{"compound": "Fe₂ScB₂C", "space_group": "I4/mmm, tetragonal", "method": "DFT-r2SCAN", "Fermi-level DOS projected onto Sc 3d orbitals (per eV per Sc atom)": 0.24, "Fermi-level DOS projected onto Fe 3d orbitals (per eV per Fe atom)": 0.50, "Fermi-level DOS projected onto B 2p orbitals (per eV per B atom)": 0.13, "Fermi-level DOS projected onto C 2p orbitals (per eV per C atom)": 0.097}